## Ca2Pt2Zn (Fdd2)
r²SCAN results
ΔHf: -0.93 eV per atom

## monoclinic ferric phosphate (Cc, #9)
r2SCAN+U results
ΔHf: -2.17 eV per atom
lab value: FePO4 (heterosite, Pnma): formation enthalpy -299.6 kcal/mol

## tetragonal W₂NaO₆ (P4/mmm, #123)
r²SCAN results
ΔHf: -2.34 eV per atom

## NaLaMgTeO6 (P21/m)
r²SCAN results
ΔHf: -2.42 eV per atom